Relaxed structures from a DFT study of these cases:
- B on C's site with added H near the interface of SiO2 on 4H-SiC(11-20)
- B on C's site near the interface of SiO2 on 4H-SiC(11-20)

They can include metastable forms and reference structures, such as a clean host or a free molecule. Learned potentials proposed many of the starting structures, and made any amorphous part.

A periodic cell (BC79H5O57Si106, charge -1, net moment 1 μB), relaxed in r2SCAN:
248
Lattice="10.6618 0 0 0 10.0772 0 0.455 0.5969 26.1351" pbc="T T T"
C 8.11 2.125 0.505
Si 2.818 0.168 0.601
C 2.833 2.089 0.568
C 4.565 7.09 0.633
C 6.43 9.533 0.617
Si 8.131 0.225 0.705
Si 4.582 5.198 0.693
C 10.066 7.234 0.727
Si 6.358 7.636 0.65
C 1.1 9.525 0.737
Si 1.03 2.646 0.757
Si 6.339 2.74 0.751
C 0.947 4.543 0.758
C 6.35 4.612 0.794
Si 9.934 5.365 0.765
Si 1.191 7.681 0.871
Si 9.035 2.743 2.121
Si 0.143 0.185 2.207
Si 5.465 0.163 2.154
C 0.134 2.07 2.248
C 5.476 2.052 2.238
Si 3.711 2.682 2.167
C 3.701 4.566 2.215
C 9.043 4.634 2.246
C 7.288 7.121 2.203
Si 3.737 7.726 2.231
Si 9.065 7.785 2.221
C 3.692 9.63 2.168
C 9.033 9.672 2.211
Si 1.928 5.176 2.27
Si 7.264 5.238 2.289
C 2.001 7.046 2.351
Si 2.821 0.182 3.723
Si 8.148 0.21 3.743
C 2.812 2.075 3.716
C 8.151 2.103 3.7
C 1.048 9.623 3.74
C 6.378 9.63 3.705
Si 1.03 2.695 3.78
Si 6.369 2.697 3.765
C 1.036 4.577 3.798
C 6.369 4.587 3.792
Si 4.597 5.215 3.763
Si 9.929 5.227 3.789
C 4.632 7.114 3.752
C 9.936 7.129 3.764
Si 1.057 7.734 3.808
Si 6.4 7.747 3.751
Si 0.157 0.183 5.291
Si 5.488 0.182 5.266
C 0.15 2.074 5.305
C 5.485 2.076 5.293
Si 3.707 2.701 5.272
Si 9.039 2.709 5.276
C 3.71 4.591 5.295
C 9.041 4.596 5.31
Si 1.935 5.219 5.324
Si 7.264 5.224 5.321
C 1.945 7.115 5.329
C 7.276 7.12 5.29
Si 3.723 7.74 5.293
Si 9.047 7.749 5.302
C 3.713 9.628 5.253
C 9.039 9.64 5.275
Si 2.829 0.184 6.799
Si 8.155 0.189 6.82
C 2.821 2.081 6.804
C 8.151 2.083 6.815
Si 1.044 2.703 6.848
Si 6.374 2.704 6.838
C 6.378 4.593 6.846
Si 4.604 5.226 6.84
Si 9.934 5.226 6.848
C 4.609 7.119 6.823
C 9.938 7.122 6.832
Si 6.383 7.744 6.832
C 1.049 9.633 6.822
C 6.382 9.633 6.8
C 1.048 4.592 6.853
Si 1.055 7.744 6.86
C 3.722 9.631 8.312
C 9.047 9.634 8.347
Si 5.495 10.263 8.349
C 0.153 2.082 8.383
C 5.489 2.083 8.37
Si 3.71 2.714 8.351
Si 9.042 2.707 8.369
C 3.719 4.6 8.371
C 9.045 4.595 8.373
Si 1.942 5.226 8.396
Si 7.269 5.228 8.387
C 1.945 7.121 8.389
C 7.27 7.121 8.365
Si 3.723 7.743 8.374
Si 9.046 7.746 8.372
Si 0.159 10.264 8.371
Si 2.822 10.289 9.829
C 2.809 2.09 9.852
C 8.158 2.082 9.905
Si 1.046 2.713 9.933
Si 6.38 2.709 9.921
C 1.051 4.597 9.928
C 6.386 4.597 9.922
Si 4.607 5.226 9.929
Si 9.941 5.23 9.911
C 4.611 7.116 9.909
C 9.94 7.12 9.895
Si 1.053 7.744 9.933
Si 6.386 7.743 9.919
C 1.057 9.636 9.893
C 6.396 9.632 9.873
Si 8.172 10.261 9.896
C 3.705 9.694 11.298
C 5.489 2.087 11.45
Si 3.701 2.668 11.411
Si 9.052 2.713 11.448
C 3.707 4.545 11.433
C 9.061 4.597 11.44
C 7.295 7.123 11.447
Si 9.079 7.745 11.447
Si 3.69 7.813 11.423
C 9.094 9.634 11.407
Si 5.503 10.274 11.408
C 10.822 2.087 11.496
Si 1.957 5.229 11.473
Si 7.276 5.231 11.467
C 1.932 7.118 11.463
Si 10.857 10.259 11.458
C 2.783 1.996 12.894
C 6.496 9.723 12.896
Si 2.862 10.177 12.903
Si 8.213 10.269 12.935
C 8.159 2.077 12.976
Si 6.375 2.68 13.021
C 1.115 4.615 13.04
C 6.41 4.566 13.017
Si 4.587 5.021 13.025
Si 9.981 5.232 12.963
C 9.983 7.112 12.981
Si 6.439 7.841 12.982
C 1.072 9.609 13.008
Si 1.072 2.712 13.059
Si 1.116 7.732 13.066
B 4.502 7.81 13.196
H 4.166 6.85 13.853
C 4.014 9.275 14.037
Si 3.595 2.513 14.436
Si 9.026 2.733 14.437
C 9.065 9.556 14.431
Si 5.553 10.174 14.447
C 5.386 1.994 14.534
C 9.061 4.609 14.477
Si 7.303 5.303 14.494
C 7.318 7.158 14.514
Si 9.059 7.699 14.495
Si 10.779 10.198 14.526
C 10.77 2.022 14.599
C 3.718 4.414 14.62
Si 2.009 5.303 14.616
C 1.956 7.178 14.696
Si 3.574 8.046 15.257
H 8.556 9.946 15.32
H 2.91 1.909 15.605
O 0.97 4.944 15.826
O 9.775 6.916 15.817
O 6.267 9.466 15.764
O 5.508 2.632 15.864
O 6.439 4.974 15.85
Si 10.042 5.287 15.913
O 0.573 9.482 15.928
O 8.483 2.325 15.955
O 0.371 2.387 16.025
Si 5.006 4.22 15.984
O 4.855 7.27 15.982
Si 6.384 7.828 15.984
Si 1.382 8.105 16.25
O 2.87 8.687 16.603
Si 9.707 2.781 16.945
O 9.608 4.404 17.222
O 4.341 4.535 17.416
O 7.116 7.519 17.415
O 0.981 7.295 17.611
O 9.692 2.052 18.362
Si 7.107 8.12 18.92
Si 4.449 4.275 18.992
O 5.656 8.838 19.049
Si 1.433 7.705 19.105
O 8.444 9.04 19.073
O 3.028 7.964 19.236
O 3.976 2.784 19.328
O 5.995 4.421 19.43
O 0.495 8.979 19.473
O 3.642 10.378 19.564
O 3.535 5.305 19.819
Si 4.216 8.908 19.775
Si 9.273 2.167 19.913
O 7.716 2.535 20.062
O 1.184 6.476 20.142
Si 9.696 9.298 20.082
Si 3.259 1.68 20.231
O 7.227 7.096 20.167
O 1.667 1.941 20.262
O 9.587 0.744 20.576
Si 6.81 3.728 20.64
O 10.15 3.236 20.749
Si 2.371 5.658 20.884
Si 0.956 2.918 21.334
O 7.71 4.856 21.345
O 4.456 8.581 21.348
O 9.613 8.43 21.427
O 1.752 4.308 21.493
Si 7.171 6.35 21.597
O 5.777 3.21 21.746
O 3.698 1.7 21.788
O 5.645 6.36 22.144
O 3.02 6.5 22.109
Si 4.379 7.34 22.377
Si 4.966 2.17 22.65
O 0.974 2.223 22.811
O 8.087 6.963 22.783
Si 8.937 8.332 22.871
O 5.877 0.899 22.989
O 7.935 9.544 23.195
Si 7.164 0.669 23.935
O 8.06 2.026 23.913
O 4.426 7.913 23.885
O 4.512 2.881 24.016
O 10.041 3.761 24.037
O 10.122 8.27 23.977
Si 0.851 3.104 24.162
O 2.215 3.999 24.328
O 7.6 4.565 24.422
Si 8.641 3.299 24.731
Si 3.637 3.665 25.106
Si 3.976 8.362 25.359
Si 10.313 8.989 25.404
O 6.465 10.505 25.4
O 4.325 5.095 25.505
Si 7.784 5.804 25.485
O 7.468 7.43 25.454
O 0.983 9.96 25.507
O 3.878 10.001 25.455
O 9.164 10.129 25.518
O 0.755 2.448 25.643
H 6.021 2.909 25.72
O 9.394 5.663 25.658
O 2.489 7.75 25.684
H 1.928 5.534 26.022

A periodic cell (BC79H5O57Si106, charge +2), relaxed in r2SCAN:
248
Lattice="10.6618 0 0 0 10.0772 0 0.455 0.5969 26.1351" pbc="T T T"
C 8.126 2.133 0.501
Si 2.835 0.182 0.587
C 2.849 2.099 0.569
C 4.579 7.1 0.629
Si 6.373 7.645 0.636
C 6.443 9.544 0.604
Si 8.15 0.238 0.691
Si 1.046 2.657 0.749
Si 6.356 2.751 0.739
Si 4.598 5.207 0.679
C 10.079 7.241 0.724
C 1.112 9.536 0.726
C 0.964 4.553 0.756
C 6.365 4.621 0.786
Si 9.949 5.372 0.751
Si 1.201 7.685 0.862
Si 5.481 0.177 2.138
Si 9.049 2.753 2.107
Si 0.155 0.196 2.198
C 0.151 2.08 2.249
C 5.492 2.065 2.236
Si 3.727 2.695 2.155
C 3.718 4.579 2.215
C 9.059 4.644 2.244
C 7.302 7.133 2.199
Si 3.753 7.738 2.215
Si 9.078 7.794 2.208
C 3.707 9.641 2.166
C 9.046 9.681 2.209
Si 1.944 5.187 2.259
Si 7.28 5.248 2.274
C 2.017 7.06 2.352
Si 2.836 0.197 3.707
Si 8.163 0.223 3.73
C 2.829 2.088 3.719
C 8.168 2.115 3.7
C 4.648 7.126 3.749
Si 6.415 7.76 3.733
C 1.063 9.636 3.741
C 6.393 9.643 3.702
Si 1.046 2.708 3.771
Si 6.385 2.711 3.753
C 1.052 4.59 3.8
C 6.385 4.6 3.79
Si 4.613 5.227 3.751
Si 9.944 5.239 3.778
C 9.952 7.14 3.763
Si 1.07 7.747 3.796
Si 5.504 0.199 5.247
Si 0.171 0.2 5.277
C 0.166 2.089 5.31
C 5.501 2.09 5.293
Si 3.722 2.715 5.262
Si 9.053 2.723 5.265
C 3.726 4.605 5.299
C 9.056 4.609 5.313
Si 1.951 5.233 5.316
Si 7.28 5.237 5.306
C 1.963 7.128 5.332
C 7.293 7.132 5.285
Si 3.738 7.756 5.269
Si 9.063 7.763 5.285
C 3.729 9.643 5.253
C 9.055 9.653 5.276
Si 2.841 0.205 6.779
Si 8.172 0.205 6.805
C 2.835 2.098 6.811
C 8.166 2.098 6.819
Si 1.056 2.719 6.84
Si 6.389 2.719 6.824
C 6.392 4.607 6.848
Si 4.619 5.239 6.831
Si 9.948 5.239 6.839
C 4.63 7.132 6.815
C 9.957 7.135 6.834
Si 1.067 7.762 6.841
Si 6.406 7.762 6.806
C 1.065 9.649 6.827
C 6.398 9.647 6.798
C 1.062 4.607 6.861
Si 5.511 0.206 8.325
Si 3.723 2.731 8.342
Si 3.734 7.767 8.321
C 3.734 9.653 8.313
Si 0.171 0.207 8.358
C 0.167 2.1 8.393
C 5.5 2.099 8.371
Si 9.052 2.722 8.361
C 3.728 4.615 8.386
C 9.059 4.61 8.381
Si 1.95 5.239 8.393
Si 7.285 5.24 8.372
C 1.964 7.135 8.396
C 7.298 7.133 8.356
Si 9.073 7.765 8.354
C 9.064 9.649 8.351
Si 2.828 0.239 9.809
C 2.822 2.123 9.875
C 8.164 2.097 9.91
Si 1.044 2.728 9.937
Si 6.389 2.723 9.906
C 1.061 4.615 9.947
C 6.392 4.611 9.923
Si 4.621 5.234 9.923
Si 9.944 5.238 9.914
C 4.64 7.125 9.873
C 9.97 7.132 9.91
Si 1.075 7.775 9.915
Si 6.419 7.767 9.872
C 6.407 9.649 9.867
C 1.072 9.658 9.906
Si 8.188 10.28 9.882
Si 3.708 7.856 11.276
C 3.722 9.705 11.298
Si 3.701 2.674 11.43
Si 9.046 2.723 11.448
C 7.312 7.127 11.418
Si 9.111 7.762 11.443
C 9.093 9.648 11.416
Si 5.516 10.303 11.376
C 5.486 2.105 11.452
C 10.819 2.097 11.513
C 3.72 4.608 11.495
C 9.053 4.607 11.454
Si 1.945 5.233 11.498
Si 7.272 5.233 11.457
C 1.984 7.132 11.509
Si 10.86 10.274 11.464
C 2.783 1.973 12.916
Si 6.517 7.868 12.905
C 6.474 9.723 12.883
Si 2.849 10.152 12.895
Si 8.209 10.286 12.934
C 8.133 2.096 12.985
Si 6.353 2.669 13.026
C 6.355 4.607 13.029
Si 9.964 5.231 12.982
C 9.98 7.117 12.994
C 1.063 9.606 13.032
Si 1.054 2.707 13.079
C 1.104 4.617 13.065
Si 4.542 4.955 13.119
Si 1.113 7.737 13.107
B 4.501 7.817 13.142
H 4.237 6.601 13.576
C 4.014 9.101 14
C 9.03 9.564 14.435
Si 5.538 10.135 14.445
C 5.355 1.959 14.542
Si 3.562 2.483 14.478
Si 9.005 2.737 14.462
C 9.031 4.615 14.486
Si 7.279 5.29 14.517
C 7.249 7.158 14.488
Si 9.036 7.706 14.5
Si 10.753 10.204 14.549
C 10.751 2.026 14.62
C 3.688 4.388 14.668
Si 1.963 5.289 14.662
C 1.954 7.164 14.736
H 8.533 9.959 15.331
Si 3.512 8.045 15.362
H 2.881 1.886 15.647
O 9.706 6.917 15.824
O 6.195 9.434 15.773
O 5.481 2.588 15.864
O 0.917 4.945 15.853
O 6.415 4.949 15.859
O 4.807 7.212 15.922
O 0.515 9.466 15.942
O 8.459 2.315 15.962
O 0.341 2.39 16.034
Si 4.993 4.183 16.047
Si 9.989 5.284 15.951
Si 6.339 7.799 16.012
Si 1.333 8.114 16.311
O 2.821 8.764 16.628
Si 9.675 2.765 16.982
O 9.548 4.392 17.236
O 4.312 4.508 17.445
O 7.078 7.474 17.407
O 0.968 7.264 17.629
O 9.683 2.026 18.377
Si 7.077 8.084 18.939
Si 4.423 4.256 19.043
O 5.618 8.79 19.009
O 8.42 8.996 19.047
Si 1.407 7.685 19.149
O 2.999 7.956 19.218
O 3.946 2.764 19.34
O 5.978 4.412 19.428
O 0.457 8.959 19.454
O 3.643 10.36 19.567
O 3.507 5.302 19.833
Si 4.196 8.884 19.782
Si 9.248 2.14 19.938
O 7.696 2.527 20.04
Si 9.658 9.264 20.081
O 1.163 6.459 20.174
O 7.197 7.071 20.18
Si 3.242 1.651 20.253
O 1.648 1.902 20.274
O 9.535 0.705 20.577
Si 6.799 3.716 20.642
O 10.134 3.197 20.768
Si 2.349 5.634 20.92
O 7.706 4.837 21.347
O 4.453 8.539 21.339
Si 0.943 2.881 21.35
O 9.586 8.385 21.415
O 1.736 4.275 21.503
Si 7.159 6.323 21.619
O 5.756 3.196 21.733
O 3.685 1.677 21.805
O 3.005 6.479 22.135
O 5.633 6.323 22.16
Si 4.373 7.31 22.386
Si 4.962 2.154 22.652
O 0.972 2.193 22.829
O 8.074 6.946 22.803
Si 8.933 8.312 22.873
O 5.883 0.887 22.982
O 7.946 9.534 23.2
Si 7.172 0.667 23.92
O 8.068 2.023 23.907
O 4.437 7.911 23.883
O 4.529 2.871 24.023
O 10.056 3.765 24.036
O 10.131 8.263 23.969
Si 0.86 3.096 24.163
O 2.223 3.993 24.331
O 7.608 4.566 24.418
Si 8.652 3.302 24.711
Si 3.651 3.67 25.094
Si 3.988 8.37 25.348
Si 10.325 8.989 25.388
O 6.479 10.517 25.398
O 4.336 5.1 25.503
Si 7.799 5.811 25.468
O 7.485 7.44 25.451
O 1.003 9.962 25.509
O 3.893 10.008 25.453
O 9.19 10.138 25.515
O 0.762 2.45 25.652
H 6.034 2.905 25.717
O 9.408 5.67 25.652
O 2.503 7.756 25.686
H 1.945 5.541 26.017

A periodic cell (BC79H5O57Si106), relaxed in r2SCAN:
248
Lattice="10.6618 0 0 0 10.0772 0 0.455 0.5969 26.1351" pbc="T T T"
C 8.112 2.132 0.505
Si 2.819 0.176 0.598
C 2.835 2.097 0.571
C 4.567 7.097 0.633
Si 6.359 7.644 0.647
C 6.432 9.54 0.616
Si 8.134 0.233 0.702
Si 4.584 5.206 0.691
C 10.067 7.241 0.726
C 1.101 9.533 0.735
Si 1.033 2.655 0.759
Si 6.342 2.747 0.75
C 0.95 4.551 0.759
C 6.351 4.619 0.794
Si 9.937 5.373 0.762
Si 1.191 7.689 0.868
Si 5.467 0.172 2.15
Si 9.037 2.752 2.118
Si 0.145 0.194 2.204
C 5.478 2.061 2.24
Si 3.714 2.691 2.165
C 3.703 4.575 2.217
C 9.045 4.643 2.247
C 7.29 7.13 2.202
Si 3.739 7.734 2.225
Si 9.066 7.793 2.216
C 3.694 9.638 2.168
C 9.035 9.68 2.211
C 0.136 2.079 2.252
Si 1.931 5.185 2.268
Si 7.267 5.247 2.286
C 2.003 7.055 2.351
Si 2.823 0.192 3.718
Si 8.151 0.219 3.739
C 2.815 2.084 3.72
C 8.154 2.112 3.702
C 4.635 7.123 3.749
Si 6.402 7.756 3.744
C 1.051 9.633 3.74
C 6.381 9.64 3.705
Si 1.034 2.705 3.778
Si 6.372 2.707 3.763
C 1.039 4.587 3.8
C 6.371 4.596 3.793
Si 4.6 5.224 3.76
Si 9.932 5.237 3.785
C 9.939 7.138 3.763
Si 1.059 7.744 3.803
Si 0.16 0.194 5.285
Si 5.491 0.193 5.259
C 0.154 2.085 5.31
C 5.489 2.086 5.296
Si 3.71 2.711 5.27
Si 9.042 2.719 5.273
C 3.713 4.601 5.3
C 9.044 4.606 5.313
Si 1.938 5.23 5.321
Si 7.268 5.234 5.316
C 1.948 7.125 5.328
C 7.28 7.129 5.288
Si 3.726 7.751 5.281
Si 9.051 7.759 5.295
C 3.716 9.639 5.253
C 9.042 9.65 5.275
Si 2.832 0.197 6.792
Si 8.16 0.199 6.814
C 2.825 2.093 6.812
C 8.155 2.094 6.819
Si 1.047 2.715 6.846
Si 6.379 2.714 6.834
C 6.381 4.603 6.849
Si 4.608 5.238 6.837
Si 9.938 5.237 6.844
C 4.614 7.13 6.813
C 9.943 7.132 6.831
Si 6.388 7.755 6.821
C 1.053 9.644 6.823
C 6.386 9.643 6.799
C 1.052 4.603 6.858
Si 1.058 7.755 6.851
Si 5.5 0.196 8.339
Si 3.728 7.756 8.346
C 3.724 9.648 8.312
C 9.053 9.645 8.348
Si 0.163 0.199 8.366
C 0.159 2.094 8.39
C 5.493 2.093 8.374
Si 3.716 2.728 8.35
Si 9.046 2.717 8.367
C 3.722 4.611 8.384
C 9.05 4.604 8.378
Si 1.944 5.238 8.394
Si 7.275 5.237 8.38
C 1.951 7.133 8.386
C 7.279 7.13 8.359
Si 9.053 7.756 8.363
Si 2.826 0.231 9.824
C 2.818 2.121 9.873
C 8.161 2.09 9.91
Si 1.044 2.725 9.936
Si 6.384 2.716 9.917
C 1.056 4.609 9.939
C 6.389 4.604 9.926
Si 4.619 5.242 9.925
Si 9.942 5.24 9.911
C 4.623 7.125 9.872
C 9.95 7.131 9.892
Si 1.058 7.758 9.921
Si 6.4 7.752 9.9
C 6.402 9.642 9.871
C 1.064 9.652 9.896
Si 8.18 10.27 9.89
Si 3.692 7.822 11.348
C 3.713 9.697 11.29
Si 3.704 2.675 11.431
Si 9.05 2.719 11.448
C 9.059 4.601 11.45
C 7.321 7.123 11.429
Si 9.099 7.751 11.44
C 9.097 9.642 11.412
Si 5.509 10.276 11.395
C 5.488 2.095 11.457
C 10.821 2.091 11.506
C 3.724 4.608 11.491
Si 1.946 5.243 11.483
Si 7.278 5.237 11.457
C 1.937 7.129 11.46
Si 0.199 10.264 11.458
C 2.786 1.973 12.909
C 6.496 9.709 12.887
Si 2.864 10.137 12.893
Si 8.212 10.275 12.935
C 8.145 2.093 12.983
Si 6.362 2.669 13.029
C 6.373 4.606 13.032
Si 9.977 5.231 12.972
C 9.992 7.111 12.986
Si 6.491 7.829 12.957
C 1.073 9.603 13.015
Si 1.067 2.702 13.067
C 1.115 4.61 13.053
Si 4.562 4.997 13.104
Si 1.123 7.729 13.069
B 4.561 7.725 13.074
H 4.24 6.562 13.582
C 4.038 9.131 13.986
Si 9.023 2.732 14.449
C 9.056 9.557 14.432
Si 5.55 10.12 14.434
C 5.367 1.954 14.538
Si 3.58 2.478 14.459
C 9.057 4.609 14.485
Si 7.305 5.297 14.516
C 7.324 7.149 14.516
Si 9.066 7.698 14.501
Si 10.773 10.194 14.53
C 10.766 2.018 14.607
C 3.709 4.383 14.65
Si 1.99 5.283 14.636
C 1.983 7.155 14.702
Si 3.554 8.043 15.307
H 8.553 9.946 15.326
H 2.897 1.893 15.633
O 0.959 4.933 15.845
O 9.787 6.918 15.82
O 6.235 9.434 15.771
O 5.49 2.587 15.87
O 6.437 4.94 15.859
Si 10.032 5.283 15.931
O 4.843 7.212 15.908
O 0.561 9.461 15.925
O 8.475 2.321 15.959
O 0.361 2.381 16.031
Si 5.01 4.181 16.019
Si 6.375 7.797 15.986
Si 1.368 8.093 16.265
O 2.858 8.719 16.608
Si 9.697 2.772 16.961
O 9.591 4.397 17.23
O 4.334 4.512 17.432
O 7.085 7.479 17.415
O 0.997 7.27 17.614
O 9.688 2.039 18.369
Si 7.089 8.092 18.928
Si 4.44 4.268 19.02
O 5.639 8.811 19.033
Si 1.424 7.693 19.122
O 8.429 9.009 19.058
O 3.013 7.973 19.23
O 3.941 2.788 19.348
O 5.991 4.406 19.43
O 0.469 8.96 19.454
O 3.661 10.378 19.57
O 3.537 5.323 19.822
Si 4.21 8.9 19.784
Si 9.264 2.151 19.925
O 7.71 2.527 20.06
Si 9.674 9.275 20.079
O 1.18 6.465 20.153
O 7.209 7.076 20.174
Si 3.249 1.666 20.252
O 1.652 1.901 20.278
O 9.563 0.719 20.571
Si 6.806 3.717 20.648
O 10.146 3.215 20.757
Si 2.368 5.646 20.897
Si 0.952 2.895 21.343
O 4.453 8.559 21.348
O 7.706 4.844 21.353
O 9.599 8.406 21.421
O 1.76 4.282 21.479
Si 7.162 6.335 21.612
O 5.762 3.2 21.74
O 3.688 1.689 21.806
O 3.011 6.488 22.123
O 5.636 6.341 22.156
Si 4.373 7.325 22.387
Si 4.961 2.163 22.66
O 0.97 2.214 22.824
O 8.078 6.958 22.792
Si 8.932 8.326 22.874
O 5.878 0.895 22.991
O 7.938 9.545 23.191
Si 7.167 0.669 23.935
O 8.059 2.03 23.911
O 4.426 7.914 23.887
O 4.517 2.883 24.023
O 10.043 3.766 24.037
O 10.122 8.272 23.974
Si 0.85 3.105 24.169
O 2.215 3.999 24.329
O 7.6 4.57 24.422
Si 8.641 3.304 24.728
Si 3.638 3.67 25.107
Si 3.977 8.369 25.358
Si 10.314 8.995 25.399
O 6.467 10.509 25.401
O 4.325 5.101 25.507
Si 7.785 5.81 25.483
O 7.47 7.437 25.454
O 0.985 9.967 25.506
O 3.88 10.008 25.455
O 9.165 10.135 25.516
O 0.753 2.455 25.651
H 6.022 2.911 25.722
O 9.396 5.668 25.658
O 2.49 7.757 25.685
H 1.931 5.541 26.022

A periodic cell (BC79H5O57Si106, charge -2), relaxed in r2SCAN:
248
Lattice="10.6618 0 0 0 10.0772 0 0.455 0.5969 26.1351" pbc="T T T"
C 8.109 2.119 0.504
Si 2.819 0.161 0.605
C 2.833 2.083 0.565
C 4.565 7.084 0.635
C 6.429 9.527 0.619
Si 8.131 0.218 0.71
Si 4.581 5.192 0.696
C 10.066 7.227 0.729
Si 6.358 7.63 0.654
C 1.1 9.518 0.738
Si 1.029 2.639 0.757
Si 6.338 2.734 0.754
C 0.947 4.536 0.758
C 6.35 4.606 0.795
Si 9.934 5.358 0.769
Si 1.191 7.674 0.875
Si 9.033 2.736 2.125
Si 0.143 0.178 2.212
Si 5.464 0.156 2.159
C 5.474 2.045 2.236
C 0.132 2.062 2.245
Si 3.709 2.675 2.169
C 3.701 4.559 2.214
C 9.042 4.628 2.247
C 7.287 7.114 2.205
Si 3.737 7.718 2.237
Si 9.065 7.777 2.227
C 3.692 9.623 2.169
C 9.032 9.665 2.212
Si 1.927 5.168 2.274
Si 7.264 5.231 2.294
C 2.001 7.039 2.353
Si 2.82 0.173 3.729
Si 8.148 0.202 3.748
C 2.81 2.067 3.712
C 8.149 2.095 3.698
C 1.047 9.616 3.741
C 6.377 9.623 3.706
Si 1.029 2.688 3.782
Si 6.367 2.69 3.768
C 1.035 4.569 3.797
C 6.368 4.58 3.791
Si 4.596 5.207 3.767
Si 9.929 5.22 3.793
C 4.631 7.106 3.755
C 9.935 7.121 3.766
Si 1.057 7.726 3.816
Si 6.399 7.739 3.758
Si 0.156 0.175 5.296
Si 5.486 0.175 5.272
C 0.147 2.066 5.302
C 5.483 2.068 5.29
Si 3.703 2.693 5.275
Si 9.037 2.702 5.28
C 3.709 4.583 5.291
C 9.04 4.588 5.309
Si 1.934 5.21 5.33
Si 7.263 5.216 5.327
C 1.944 7.106 5.332
C 7.275 7.112 5.293
Si 3.722 7.732 5.305
Si 9.046 7.741 5.31
C 3.712 9.62 5.254
C 9.037 9.632 5.275
Si 2.827 0.176 6.807
Si 8.152 0.181 6.826
C 2.817 2.071 6.797
C 8.147 2.076 6.811
Si 1.041 2.695 6.85
Si 6.369 2.698 6.842
C 6.376 4.586 6.845
Si 4.601 5.216 6.845
C 4.607 7.109 6.832
C 9.937 7.114 6.835
Si 6.38 7.736 6.843
C 1.048 9.624 6.822
C 6.379 9.625 6.801
C 1.046 4.583 6.851
Si 9.933 5.218 6.854
Si 1.055 7.736 6.871
C 3.721 9.619 8.313
C 9.043 9.627 8.346
C 0.148 2.073 8.377
C 5.485 2.075 8.366
Si 3.706 2.705 8.353
Si 9.039 2.701 8.372
C 3.718 4.59 8.362
C 9.041 4.588 8.37
Si 1.944 5.218 8.402
Si 7.265 5.221 8.394
C 1.944 7.112 8.393
C 7.266 7.114 8.371
Si 3.723 7.733 8.397
Si 9.043 7.738 8.381
Si 0.157 10.255 8.377
Si 5.492 10.255 8.357
C 2.8 2.067 9.836
Si 2.818 10.274 9.835
C 8.155 2.077 9.901
Si 1.048 2.705 9.93
Si 6.375 2.704 9.925
C 1.047 4.588 9.921
C 6.383 4.591 9.92
Si 4.596 5.216 9.938
Si 9.94 5.221 9.912
C 4.607 7.108 9.934
C 9.936 7.112 9.898
Si 1.054 7.735 9.944
Si 6.376 7.738 9.934
C 1.052 9.624 9.893
C 6.392 9.626 9.875
Si 8.167 10.257 9.9
C 3.698 9.69 11.306
C 5.489 2.079 11.444
Si 3.698 2.659 11.399
Si 9.052 2.71 11.446
C 3.695 4.497 11.396
C 9.059 4.594 11.433
C 9.091 9.629 11.404
Si 5.496 10.27 11.415
C 10.822 2.083 11.489
Si 1.972 5.218 11.466
Si 7.268 5.229 11.477
C 1.937 7.108 11.471
C 7.281 7.123 11.457
Si 9.068 7.742 11.451
Si 3.702 7.794 11.478
Si 10.855 10.256 11.459
C 2.78 2.009 12.885
Si 4.597 5.12 12.948
C 6.492 9.731 12.903
Si 2.86 10.199 12.913
Si 8.21 10.268 12.934
C 8.163 2.071 12.969
Si 6.373 2.693 13.015
C 6.418 4.549 13.008
C 1.113 4.617 13.03
Si 9.981 5.232 12.955
C 9.979 7.112 12.976
Si 6.405 7.844 12.99
C 1.072 9.611 13.004
Si 1.075 2.719 13.052
Si 1.113 7.734 13.065
B 4.475 7.895 13.262
H 4.144 6.985 13.97
C 3.993 9.366 14.087
Si 3.605 2.549 14.415
Si 9.025 2.735 14.426
C 9.068 9.555 14.428
C 5.396 2.023 14.531
C 9.061 4.611 14.469
Si 7.296 5.307 14.474
C 7.311 7.165 14.508
Si 9.053 7.699 14.486
Si 5.552 10.21 14.457
Si 10.78 10.2 14.522
C 10.769 2.024 14.591
C 3.727 4.444 14.592
Si 2.026 5.315 14.597
C 1.941 7.193 14.693
Si 3.581 8.057 15.246
H 8.555 9.945 15.315
H 2.919 1.941 15.585
O 0.976 4.954 15.809
O 6.439 5.004 15.844
O 9.766 6.917 15.812
O 6.288 9.49 15.762
O 5.522 2.669 15.857
Si 10.048 5.291 15.895
O 0.574 9.492 15.931
O 8.487 2.328 15.951
O 0.377 2.389 16.02
Si 5.002 4.253 15.95
O 4.863 7.315 16.032
Si 6.391 7.851 15.977
Si 1.38 8.108 16.238
O 2.864 8.667 16.616
Si 9.714 2.789 16.93
O 9.62 4.41 17.215
O 4.345 4.554 17.402
O 7.14 7.547 17.412
O 0.962 7.306 17.611
O 9.698 2.064 18.355
Si 7.118 8.137 18.912
Si 4.454 4.282 18.968
Si 1.436 7.713 19.093
O 5.666 8.852 19.059
O 8.45 9.064 19.086
O 3.033 7.961 19.244
O 3.993 2.786 19.313
O 5.995 4.432 19.43
O 0.509 8.992 19.484
O 3.635 10.38 19.56
O 3.534 5.298 19.812
Si 4.218 8.914 19.769
Si 9.281 2.18 19.902
O 7.723 2.543 20.06
O 1.186 6.485 20.136
Si 9.709 9.316 20.084
Si 3.266 1.691 20.216
O 7.24 7.109 20.159
O 1.676 1.963 20.252
O 9.603 0.763 20.578
Si 6.813 3.736 20.633
O 10.154 3.252 20.742
Si 2.374 5.667 20.872
Si 0.96 2.933 21.326
O 7.713 4.865 21.338
O 4.456 8.595 21.348
O 9.623 8.45 21.433
O 1.751 4.324 21.497
Si 7.177 6.36 21.584
O 5.79 3.214 21.748
O 3.706 1.71 21.775
O 5.652 6.375 22.136
O 3.027 6.507 22.099
Si 4.382 7.35 22.37
Si 4.97 2.175 22.644
O 0.977 2.231 22.802
O 8.095 6.966 22.774
Si 8.94 8.337 22.87
O 5.876 0.901 22.99
O 7.932 9.543 23.197
Si 7.162 0.668 23.938
O 8.06 2.024 23.913
O 4.424 7.912 23.884
O 4.51 2.882 24.01
O 10.041 3.757 24.037
O 10.121 8.269 23.98
Si 0.853 3.103 24.159
O 2.215 3.998 24.327
O 7.602 4.562 24.422
Si 8.641 3.296 24.736
Si 3.637 3.66 25.106
Si 3.977 8.356 25.361
Si 10.312 8.984 25.409
O 6.465 10.502 25.402
O 4.326 5.09 25.505
Si 7.784 5.799 25.49
O 7.467 7.425 25.455
O 0.982 9.954 25.508
O 3.877 9.995 25.456
O 9.163 10.125 25.519
O 0.757 2.443 25.636
H 6.023 2.907 25.718
O 9.395 5.658 25.659
O 2.488 7.746 25.685
H 1.927 5.528 26.022
